Simulation summary

Formula; Space group; Functional; Result; lab value
trigonal CHfSZr; #164; DFT (r2SCAN); "ρ_calc 8.58 g/cm^3; energy above the convex hull of competing phases 1 meV per atom; crystal binding energy relative to isolated atoms 7.18 eV per atom; total density of states (TDOS) at E_F 0.16 per eV per atom"; -
tetragonal Co₈Re; #139; DFT (r2SCAN); "ρ_calc 10.73 g/cm^3; energy above the convex hull of competing phases 146 meV per atom; crystal binding energy relative to isolated atoms 4.90 eV per atom; total density of states (TDOS) at E_F 0.80 per eV per atom"; -
monoclinic C₃WZr₂; #12; DFT (r2SCAN); "ρ_calc 9.32 g/cm^3; energy above the convex hull of competing phases 78 meV per atom; crystal binding energy relative to isolated atoms 7.68 eV per atom; total density of states (TDOS) at E_F 0.29 per eV per atom"; -
Ga3Al5O12; Imma; hybrid DFT (HSE06); "ρ_calc 4.61 g/cm^3; energy above the convex hull of competing phases 3 meV per atom"; -
MgBe12C5N2; R-3m; r2SCAN+rVV10; "ρ_calc 2.64 g/cm^3; energy above the convex hull of competing phases 8 meV per atom; crystal binding energy relative to isolated atoms 5.36 eV per atom"; -
MgTiSi2Te6; R3; DFT (r2SCAN); "ρ_calc 4.79 g/cm^3; energy above the convex hull of competing phases 20 meV per atom; crystal binding energy relative to isolated atoms 3.44 eV per atom"; -
PbLa7Cu16O32; P1; r2SCAN+U; "ρ_calc 6.75 g/cm^3; energy above the convex hull of competing phases 14 meV per atom"; -
triclinic Co₂O₃₅Sc₂Sr₁₅Ti₆; #1; DFT (r2SCAN); "ρ_calc 5.06 g/cm^3; energy above the convex hull of competing phases 15 meV per atom; crystal binding energy relative to isolated atoms 5.96 eV per atom"; -
monoclinic Al₃CrFeMnSi₃; #12; DFT (r2SCAN); "ρ_calc 5.02 g/cm^3; energy above the convex hull of competing phases 17 meV per atom; crystal binding energy relative to isolated atoms 4.28 eV per atom"; -
monoclinic F₄NaOSb; #15; r2SCAN+rVV10; "ρ_calc 3.98 g/cm^3; energy above the convex hull of competing phases -2 meV per atom; crystal binding energy relative to isolated atoms 4.04 eV per atom"; -
monoclinic Bi₇N₈O₃₂Ru; #3; r2SCAN+rVV10; "ρ_calc 6.30 g/cm^3; crystal binding energy relative to isolated atoms 3.95 eV per atom"; -
orthorhombic AlAs₆Ga₃In₂; #31; r2SCAN+rVV10; "ρ_calc 5.22 g/cm^3; energy above the convex hull of competing phases 23 meV per atom; crystal binding energy relative to isolated atoms 3.46 eV per atom"; -
cubic GaPt; #198; DFT (PBEsol); "ρ_calc 14.92 g/cm^3; total density of states (TDOS) at E_F 0.22 per eV per atom"; -
rhombohedral B₈Hf₅In₂; #166; DFT (r2SCAN); "ρ_calc 10.74 g/cm^3; energy above the convex hull of competing phases 28 meV per atom; crystal binding energy relative to isolated atoms 6.62 eV per atom; total density of states (TDOS) at E_F 0.25 per eV per atom"; -
orthorhombic Ca₂Pd₂Sb; #71; DFT (PBEsol); "ρ_calc 6.26 g/cm^3; energy above the convex hull of competing phases 16 meV per atom; total density of states (TDOS) at E_F 0.27 per eV per atom"; -
orthorhombic Al₂Te₄V; #65; r2SCAN+rVV10; "ρ_calc 5.09 g/cm^3; energy above the convex hull of competing phases 48 meV per atom; crystal binding energy relative to isolated atoms 3.71 eV per atom"; -
tetragonal CCoY; #131; DFT (r2SCAN); "ρ_calc 5.79 g/cm^3; energy above the convex hull of competing phases -43 meV per atom; crystal binding energy relative to isolated atoms 5.86 eV per atom; total density of states (TDOS) at E_F 0.24 per eV per atom"; -
monoclinic NaNi₃O₆; #12; r2SCAN+U+rVV10; "ρ_calc 4.36 g/cm^3; energy above the convex hull of competing phases 31 meV per atom"; -
trigonal Ag₂MgO₂; #164; DFT (r2SCAN); "ρ_calc 6.63 g/cm^3; energy above the convex hull of competing phases 299 meV per atom; crystal binding energy relative to isolated atoms 3.60 eV per atom; total density of states (TDOS) at E_F 0.82 per eV per atom"; -
orthorhombic H₂O₂Zn; #19; r2SCAN+rVV10; "ρ_calc 3.21 g/cm^3; crystal binding energy relative to isolated atoms 3.71 eV per atom"; density 3.082 g/cm³
rhombohedral Bi₁₆Te₂₃; #160; r2SCAN+rVV10; "ρ_calc 7.54 g/cm^3; energy above the convex hull of competing phases 35 meV per atom; crystal binding energy relative to isolated atoms 2.75 eV per atom"; -
tetragonal Ba₅Cr₂Cu₂O₇Te₂; #139; DFT (r2SCAN); "ρ_calc 6.39 g/cm^3; energy above the convex hull of competing phases 126 meV per atom; crystal binding energy relative to isolated atoms 4.92 eV per atom"; -
HgBe4Te5; I-4; DFT (r2SCAN); "ρ_calc 5.87 g/cm^3; energy above the convex hull of competing phases 23 meV per atom; crystal binding energy relative to isolated atoms 3.09 eV per atom"; -
hexagonal Al₆BeC₇Nb₁₄; #176; DFT (PBEsol); "ρ_calc 6.49 g/cm^3; total density of states (TDOS) at E_F 0.42 per eV per atom"; -
triclinic C₈Lu₆Nb₃; #1; DFT (r2SCAN); "ρ_calc 9.73 g/cm^3; energy above the convex hull of competing phases -6 meV per atom; crystal binding energy relative to isolated atoms 6.88 eV per atom; total density of states (TDOS) at E_F 0.14 per eV per atom"; -
monoclinic Al₂BaHfO₆; #5; DFT (r2SCAN); "ρ_calc 5.33 g/cm^3; energy above the convex hull of competing phases 56 meV per atom; crystal binding energy relative to isolated atoms 6.70 eV per atom"; -
orthorhombic N₃Sr₂Ta; #63; DFT (r2SCAN); "ρ_calc 6.82 g/cm^3; energy above the convex hull of competing phases 50 meV per atom; crystal binding energy relative to isolated atoms 5.63 eV per atom"; -
cubic CuS₄Se₄Zr₄; #216; DFT (r2SCAN); "ρ_calc 4.92 g/cm^3; energy above the convex hull of competing phases 12 meV per atom; crystal binding energy relative to isolated atoms 5.29 eV per atom; total density of states (TDOS) at E_F 0.27 per eV per atom"; -
hexagonal AgBPt₃; #189; DFT-LDA; "ρ_calc 17.09 g/cm^3; energy above the convex hull of competing phases -41 meV per atom; total density of states (TDOS) at E_F 0.36 per eV per atom"; -
Hf7Ir2N6; R-3m; DFT (r2SCAN); "ρ_calc 14.89 g/cm^3; energy above the convex hull of competing phases 149 meV per atom; crystal binding energy relative to isolated atoms 7.40 eV per atom; total density of states (TDOS) at E_F 0.37 per eV per atom"; -
MgHfF6; Fm-3m; DFT (r2SCAN); "ρ_calc 4.18 g/cm^3; energy above the convex hull of competing phases -10 meV per atom; crystal binding energy relative to isolated atoms 5.66 eV per atom"; -
rhombohedral Ag₂Ni₃Pt₄Rh₂; #166; DFT (r2SCAN); "ρ_calc 14.57 g/cm^3; energy above the convex hull of competing phases 50 meV per atom; crystal binding energy relative to isolated atoms 4.88 eV per atom; total density of states (TDOS) at E_F 0.79 per eV per atom"; -